Simulation summary

compound	space group	theory	Drude plasma energy ħΩ_p [eV]	root-mean-square Fermi velocity [×10⁵ m/s]	ρλ [×10⁻¹⁶ Ω m²]	ω<sub>p</sub>,min [eV]	ω<sub>p</sub>,max [eV]	ρ × λ (best axis) [×10⁻¹⁶ Ω m²]
AgAu3Zn8	Fmmm	r²SCAN	7.74	11.2	9.65	6.86	8.17	8.74
V<sub>3</sub>Ni<sub>4</sub>Pt	I4/mmm	r²SCAN	2.83	2.00	14.2	2.76	2.86	13.6
GaSnBi2	P4/mmm	r2SCAN+rVV10	8.08	11.8	9.40	7.53	8.35	9.07
Ba2Pd3As	Pmm2	r²SCAN	2.96	4.41	27.8	1.23	3.59	19.4
La2Pt3CuSb4	P-4m2	r²SCAN	3.43	5.91	26.2	2.56	3.79	21.8
Cr<sub>6</sub>NiIr<sub>5</sub>	Immm	r²SCAN	3.71	2.42	9.72	3.18	4.27	7.48
Mg<sub>2</sub>Rh<sub>12</sub>B<sub>7</sub>	P-6	r²SCAN	2.20	2.32	26.7	2.10	2.40	23.8
LaIrIn<sub>2</sub>Bi	P4/mmm	r2SCAN+rVV10	3.85	5.23	19.3	3.71	3.91	18.6
Ta<sub>2</sub>Ru<sub>5</sub>As	Pbam	r²SCAN	2.53	3.28	26.4	2.19	2.82	22.1
HfFeSn	Cmcm	r²SCAN	2.91	3.22	20.5	2.03	3.52	15.2
MgRhZn<sub>6</sub>	P6/mmm	r²SCAN	5.12	6.25	13.2	4.93	5.48	13.1
LaRh<sub>6</sub>In<sub>5</sub>	Cmmm	r²SCAN	3.29	4.84	23.5	3.03	3.55	17.6